| formula | symmetry | case | experiment | theory | remark | result |
|---|---|---|---|---|---|---|
| GeH3⁻ formation by electron attachment to gas-phase GeH3I with loss of a neutral iodine atom | - | - | - | CCSD(T)//ωB97X-D3(BJ) | not checked against measurements | thermochemical threshold energy at 0 K 1.17 eV |
| hexagonal palladium silicide (Pd2Si) | P-62m | (10-11) facet, outer planes as cut: Si/PdSi/Si/Pd at depths of 0.0/0.5/1.0/1.2 Å | Pd2Si (P-62m): work function 5.1 eV | rev-vdW-DF2 | not checked against measurements | work function 4.92 eV |
| gaseous Co(allyl)⁻ | - | quartet, anion of: (allyl)cobalt | - | ωB97X-D3(BJ) | a ground state's spin is unsure | shortest Co-C distance (center to ligand) 2.039 Å; longest Co-C distance (center to ligand) 2.224 Å |
| dissociation of adsorbed SiHOC(CH3)(CHC(CH3)(O)) into adsorbed SiOC(CH3)(CHC(CH3)(O)) and an adsorbed H atom on the (111) surface of Ni | - | - | - | rev-vdW-DF2 | - | Si-H distance in the transition state (breaking bond) 2.19 Å; magnitude of the transition state's imaginary frequency (rigid slab) 552 cm-1; net Bader charge on the adsorbate in the transition state -0.02 e; zero-point correction to the forward barrier -0.06 eV |
| one Mn atom on a free-standing 1H-MoTe2 monolayer with a top-bottom Te vacancy pair at the closest possible separation | - | - | - | r²SCAN+rVV10 | this method missed its lab check | binding energy (at its deepest site, against the free atom, positive if bound) 2.92 eV; energy relative to the free atom (at the transition state for passing through) -1.91 eV; energy relative to bulk Mn (at its deepest site) 0.53 eV; energy relative to bulk Mn (at the transition state for passing through) 1.54 eV; energy relative to an adatom on the pristine sheet (at its deepest site) -2.07 eV; energy relative to an adatom on the pristine sheet (at the transition state for passing through) -1.06 eV |
| bare Ru(0001) | - | RuO4 adsorbed on a full inhibitor layer of methanesulfonic acid (bound by MeSO3H → CH3SO3* + ½ H2; 5.7 per nm²), 1.57 nm² cell, gas at 10 Pa | - | transition-state theory on r²SCAN+rVV10 | not checked against measurements; each molecule is taken to wait as the bound ion; the adsorbed precursor is ionized, so this holds only at about one per cell; with estimated vibrations | log10 of the equilibrium fractional coverage by the intact molecule, ignoring reactions (250 °C) 0.0 |
| isolated neutral Tc–Cd atom pair | - | lowest potential curve found, separated-atom asymptote set to zero | - | scalar-relativistic LDA | not checked against measurements | interaction energy (0.8 Å apart) 571.5 eV; interaction energy (0.9 Å apart) 344.2 eV; interaction energy (1 Å apart) 215.3 eV; interaction energy (1.1 Å apart) 138.7 eV; interaction energy (1.2 Å apart) 90.97 eV; interaction energy (1.3 Å apart) 60.10 eV |
| amorphous multicomponent oxide with In, Ga and Zn cations in a mole ratio of 4:2:3 | - | Ga atom (neighbours O at 1.80, 1.83, 1.87 and 1.91 Å; nearest metal In at 2.93 Å), pristine, quenched model 6 | - | LAK ΔSCF on r²SCAN geometries | not checked against measurements; a learned potential made the glass | core-level Ga 2p binding-energy shift (relative to its element's mean in the defect-free film) 0.11 eV |
| gaseous 1-methylcyclopentadiene (MeCpH) | - | C atom (bonded to H and 2 C; C-C 1.35 to 1.46 Å; the lower in binding energy of 2 such), one molecule in free space | - | RPBE ΔSCF on r²SCAN+rVV10 geometries | - | core-level C 1s binding energy (from the vacuum level, calibrated to one measured line) 289.85 eV; core-level C 1s binding-energy shift (relative to C bonded to 4 H in gaseous CH4) -0.99 eV |
| sulfur substituted for nickel at the (111) twin boundary in MnP-structured NiSi | - | solute concentration per unit boundary area: 0.88 nm⁻² | - | r²SCAN + Landauer transport | this method missed its lab check on pure metals' clean boundaries; may not be converged | specific resistance added to the clean boundary's -0.030 fΩ m²; specific resistance 1.52 fΩ m²; mean electron reflection probability 48.2 %; Landauer conductance per area 0.3171 ×10¹⁵ S/m² |
| a-InGaZnO4 containing one excess H2O as molecular water or two hydroxyls | - | at a site beside a void where it rests at charge 0 as two hydroxyls, with O bonded to Ga at 1.87 Å, In at 2.23 Å, and O bonded to Zn at 1.99 Å, In at 2.12 Å | - | HSE | a learned potential made the glass; not checked against measurements, and a related check on crystals missed; one site in one model | energy as two hydroxyls less that as the whole molecule -0.21 eV |
| amorphous SiN:H network in which H makes up 20% of the atoms (Si44N62H26 cell) | - | reaction Si-H + NH3 → Si-NH2 + H2 of one molecule with one Si-H bond, one representative site, reacting bond 1.48 Å, attacked Si coordinated by H (1.48 Å) and 3 N (1.71, 1.75, 1.75 Å), leaving H by 1 Si | - | PBE0-D3(BJ) on r²SCAN+rVV10 geometries | barely checked against measurements; the glass is a bond-switching model; probably about 0.2 eV too low, to judge by coupled cluster on molecules; the highest of 2 saddles | transition-state energy (relative to the free gas and the empty glass) 1.77 eV; activation barrier (from the molecule's lowest state beside the bond) 1.96 eV |
| gaseous Mo(PH3) | - | name: (phosphine)molybdenum | - | ωB97M-V without VV10//ωB97X-D3(BJ) | not checked against measurements; a species has a lower, rearranged form | mean static electronic polarizability 19.3 Å³ |
| surface reaction CH2CCH(ads) + O(ads) → CHCCH(ads) + OH(ads) on Mo(110) | - | - | - | harmonic transition-state theory on r²SCAN+rVV10//rev-vdW-DF2 | the same calculation in rev-vdW-DF2 missed its lab check on barriers | log10 of the forward rate constant in s⁻¹ (200 °C, per site at unit coverages) -1.9; log10 of the forward rate constant in s⁻¹ (300 °C, per site at unit coverages) 0.7; log10 of the forward rate constant in s⁻¹ (400 °C, per site at unit coverages) 2.5; log10 of the backward rate constant in s⁻¹ (300 °C, per site at unit coverages) 7.1 |
| Al/Co-terminated CoAl(110) with adsorbed Al(CH2CHCH2)I | - | - | - | rev-vdW-DF2 | - | net Bader charge on the adsorbate 0.07 e; work function change on adsorption (one adsorbate per 0.91 nm²) -0.70 eV; highest harmonic wavenumber of the adsorbate 2997 cm-1 |
| Si_Al at the Σ3 (111)[1-10] STGB in CsCl-type RuAl | - | one impurity atom per 0.62 nm² | - | GGA-PBEsol | not checked against measurements | segregation energy from a substitutional site in bulk RuAl (negative if bound) (most stable site) 0.09 eV |